DFT results

Sr2Mn3As2O2 [I4/mmm, no. 139], (100) surface, d_slab = 5.8 Å by HSE06 -> theoretical band gap 0.00 eV
ZnTiSiO5 [Cc], Al substituting for Zn, 1 in 4 by DD-r2SCANH -> theoretical gap between filled and empty levels 3.224 eV, net spin moment of the cell 1 μB, largest spin moment on one atom 0.751 μB
Ba2AuCu [Amm2], (010) surface, 11.3 Å film by HSE03 -> theoretical band gap 0.00 eV
ordered Mg0.2Cd0.4Hg0.4Se [I-4m2, no. 119] by MACE-MPA-0 (machine-learned potential) -> formation energy -0.59 eV/atom
InGa5N3As3 [P3m1, no. 156], Si atom occupying a N lattice site (Si_N) (site 1 of 3), 1 of 12 replaced by MACE-MPA-0 (machine-learned potential) -> substitution energy 0.97 eV
RaZnPF [P4/nmm], (101) surface, 7.6 Å film by r²SCAN -> electron affinity 2.66 eV
Hf2RuAl3 [R-3m, no. 166], neutral Al-on-Hf antisite defect (Al_Hf), 24-atom supercell by MN15-L -> density of states within about 0.4 eV of the Fermi level 0.670 states/eV per atom
ordered Si0.5Ge0.1875Sn0.3125 [P1, no. 1], Pb atom occupying a Si lattice site (Pb_Si) (site 5 of 8), 1 of 16 replaced by PBEsol -> substitution energy 0.94 eV
FePd5 [Cmmm, no. 65], (010) surface, d_slab = 11.4 Å by HSE06 -> density of states within about 0.2 eV of the Fermi level 0.446 states/eV per atom, spin polarisation near the Fermi level -67.44 %, largest spin moment on one atom 3.844 μB
HgZn2O3 [Fdd2, no. 43], (010) surface, d_slab = 10.2 Å by BEEF-vdW -> electron affinity 5.27 eV
LaPdMnGe2 [I-4m2], neutral Pd-on-La antisite, 25-atom cell by r²SCAN -> density of states within about 0.4 eV of the Fermi level 0.416 states/eV per atom, spin polarisation near the Fermi level 11.61 %, net spin moment of the cell 19.77 μB, largest spin moment on one atom 3.977 μB
TaMoN [P4/nmm, no. 129], Hf atom occupying a Mo lattice site (Hf_Mo), 1 of 8 replaced by r²SCAN -> substitution energy 0.50 eV
Ca4S3 [R-3m], (11-20) surface, 9.9 Å film by HSEsol -> density of states within about 0.2 eV of the Fermi level 0.223 states/eV per atom
Mn2AuN [R-3m, no. 166], (11-20) surface, d_slab = 5.7 Å by WC -> theoretical band gap 0.00 eV
Mn3ReO6 [P2_1/c, no. 14], (010) surface, d_slab = 5.2 Å by HSE06 (remark: not the ground state) -> electron affinity 4.03 eV
ordered Hf0.5Zr0.5As0.5P0.5 [P-3m1, no. 164], neutral missing Zr atom (v_Zr), 32-atom simulation cell, with respect to the elemental phases by PBEsol (remark: doubtful) -> formation energy 4.24 eV
Sc3GaO [P6_3/mmc, no. 194], Sn atom occupying a Ga lattice site (Sn_Ga), 1 of 6 replaced by HSE06 -> density of states within about 0.4 eV of the Fermi level 0.657 states/eV per atom
VPd3 [Pm-3m], (111) surface, 6.6 Å film by HSE06 (remark: doubtful: it includes the strain energy of another functional's geometry) -> surface energy 1.30 J/m2
Zr2TiC2 [C2/m, no. 12], (010) surface, d_slab = 7.0 Å by HSE12s -> density of states within about 0.2 eV of the Fermi level 0.421 states/eV per atom
ZrRuNiIn [F-43m, no. 216], Hf atom occupying a Zr lattice site (Hf_Zr), 1 of 8 replaced by HSE06 -> substitution energy -0.03 eV
LaScTl2Se4 [P2/m, no. 10], Sn atom occupying a Sc lattice site (Sn_Sc), 1 of 4 replaced by HSE06 -> theoretical widest gap near the Fermi level 1.365 eV, theoretical gap between filled and empty levels 0.000 eV
ordered YCu2Ga0.5Al1.5 [C222, no. 21], Ge atom occupying an Al lattice site (Ge_Al) (4-fold site), 1 of 9 replaced by HSE06 -> substitution energy 0.00 eV
Ta2Nb4As3P3 [Cm, no. 8] by HSE12 -> density of states within about 0.4 eV of the Fermi level 0.149 states/eV per atom
Rb2ReBr6 [Fm-3m, no. 225], (111) surface, d_slab = 12.1 Å by LDA (remark: not the ground state) -> largest spin moment on one atom 2.094 μB
strontium tungsten oxide (SrWO4) [C2/c, no. 15], Ga atom occupying a W lattice site (Ga_W), 1 of 4 replaced by B1WC -> theoretical widest gap near the Fermi level 3.478 eV, theoretical gap between filled and empty levels 0.754 eV, net spin moment of the cell 3 μB, largest spin moment on one atom 0.645 μB
BaPd2Ge [R-3m, no. 166] by r²SCAN -> theoretical band gap 0.00 eV
GaAl5N5P [R3, no. 146], O atom occupying a N lattice site (O_N) (site 2 of 3), 1 of 10 replaced by r2SCAN0 -> theoretical gap between filled and empty levels 2.353 eV, net spin moment of the cell 1 μB, largest spin moment on one atom 0.300 μB
Mn5Si3-type Zr5Si3 [P6_3/mcm, no. 193], Li atom occupying a Si lattice site (Li_Si), 1 of 12 replaced by HSE06 -> density of states within about 0.4 eV of the Fermi level 0.429 states/eV per atom
MgTiTa [P4/nmm, no. 129], (110) surface, d_slab = 6.9 Å by PET-MAD-S 1.6 (machine-learned potential) -> surface energy 1.76 J/m2
Ag2Cu3 [P4/nmm] by EAM (force field) (remark: doubtful: it relaxed to a cell whose proportions differ from the given one's by over 8%) -> shear modulus (Hill average) 32.63 GPa, Young's modulus (Hill average) 90.01 GPa, elastic constant C11 196.3 GPa, elastic constant C12 85.36 GPa, elastic constant C13 120.1 GPa, elastic constant C33 119.6 GPa
1T-platinum disulphide, Sb atom occupying a S lattice site (Sb_S), 1 of 18 replaced by r2SCAN+D3(BJ) (remark: doubtful: the k-mesh, or the interpolation on it, may be too coarse) -> lattice constant c 5.033 Å, change in volume per atom -0.883 %
ordered Ca2Mg0.5Cd0.5PAs [Cm, no. 8] by PBEsol -> bulk modulus 51 GPa